Simulation summary

* ScMg2Rh3 (P4/mmm), spin-orbit: if heavy: phonons alone in r2SCAN, at 300 K phonon-limited resistivity at 300 K in r2SCAN, with any correction for spin-orbit coupling 4.42 μΩ cm, mean free path of electrons at 300 K in r2SCAN, with any correction for spin-orbit coupling 23.9 nm
* Na3Ba2Cu2 (R-3m), spin-orbit: if heavy: phonons alone in r2SCAN, at 300 K phonon-limited resistivity at 300 K in r2SCAN, with any correction for spin-orbit coupling 46.95 μΩ cm, mean free path of electrons at 300 K in r2SCAN, with any correction for spin-orbit coupling 6.8 nm
* NbNi4Ag (F-43m), spin-orbit: if heavy: phonons alone in r2SCAN, at 300 K phonon-limited resistivity at 300 K in r2SCAN, with any correction for spin-orbit coupling 32.77 μΩ cm, mean free path of electrons at 300 K in r2SCAN, with any correction for spin-orbit coupling 8.3 nm
* HfZr2C2 (C2/m), spin-orbit: if heavy: the Boltzmann equation for a metal (on r2SCAN's electron-phonon coupling, with PBEsol's spin-orbit correction) phonon-limited resistivity at 300 K in r2SCAN, with any correction for spin-orbit coupling 22.32 μΩ cm, phonon-limited resistivity at 300 K along the best direction in r2SCAN, with any correction for spin-orbit coupling 18.32 μΩ cm, ratio of the highest to the lowest resistivity by direction in r2SCAN, with any correction for spin-orbit coupling 1.74, mean free path of electrons at 300 K in r2SCAN, with any correction for spin-orbit coupling 8.5 nm, Drude lifetime of the electrons at 300 K in r2SCAN, with any correction for spin-orbit coupling 17.5 fs, resistivity at 300 K of a square wire 8 nm wide in r2SCAN, with any correction for spin-orbit coupling 34.6 μΩ cm
* rock-salt hafnium(III) nitride (Fm-3m), spin-orbit: if heavy: the Boltzmann equation for a metal (on r2SCAN's electron-phonon coupling, with PBEsol's spin-orbit correction) phonon-limited resistivity at 300 K in r2SCAN, with any correction for spin-orbit coupling 16.33 μΩ cm, phonon-limited resistivity at 300 K along the best direction 16.33 μΩ cm, ratio of the highest to the lowest resistivity by direction 1.00, mean free path of electrons at 300 K in r2SCAN, with any correction for spin-orbit coupling 4.3 nm, Drude lifetime of the electrons at 300 K in r2SCAN, with any correction for spin-orbit coupling 3.6 fs, resistivity at 300 K of a square wire 8 nm wide in r2SCAN, with any correction for spin-orbit coupling 22.7 μΩ cm
* CaLaC (R3m), spin-orbit: if heavy: phonons alone in r2SCAN, at 300 K phonon-limited resistivity at 300 K in r2SCAN, with any correction for spin-orbit coupling 24.56 μΩ cm, mean free path of electrons at 300 K in r2SCAN, with any correction for spin-orbit coupling 14.9 nm
* Nd3AlGe3 (Cmcm), spin-orbit: if heavy: phonons alone in r2SCAN, at 300 K phonon-limited resistivity at 300 K in r2SCAN, with any correction for spin-orbit coupling 89.85 μΩ cm, mean free path of electrons at 300 K in r2SCAN, with any correction for spin-orbit coupling 3.8 nm
* HfIr2 (Cmmm), spin-orbit: if heavy: the Boltzmann equation for a metal (on r2SCAN's electron-phonon coupling, with PBEsol's spin-orbit correction) phonon-limited resistivity at 300 K in r2SCAN, with any correction for spin-orbit coupling 17.74 μΩ cm, phonon-limited resistivity at 300 K along the best direction in r2SCAN, with any correction for spin-orbit coupling 14.02 μΩ cm, ratio of the highest to the lowest resistivity by direction in r2SCAN, with any correction for spin-orbit coupling 2.38, mean free path of electrons at 300 K in r2SCAN, with any correction for spin-orbit coupling 6.9 nm, Drude lifetime of the electrons at 300 K in r2SCAN, with any correction for spin-orbit coupling 12.0 fs, resistivity at 300 K of a square wire 8 nm wide in r2SCAN, with any correction for spin-orbit coupling 22.6 μΩ cm